Computed values

We ran r2SCAN on tetragonal Hf2Pd3Hg in P4mm, #99 and found that its shear modulus μ is 57 GPa and its elastic modulus is 154 GPa.
Measurements on GaAs (F-43m) find a shear modulus of 47 GPa (polycrystal, 298 K) and a Young's modulus of 119 GPa (single crystal). When wurtzite GaAs is calculated with r²SCAN+rVV10, the shear modulus μ is 47 GPa and the elastic modulus is 117 GPa.
When tetragonal BaLaBi in I4/mmm, #139 is calculated with r2SCAN, the shear modulus μ is 16 GPa and the elastic modulus is 42 GPa.
When monazite-type ThSiO4 is calculated with r²SCAN+rVV10, the shear modulus μ is 74 GPa and the elastic modulus is 193 GPa.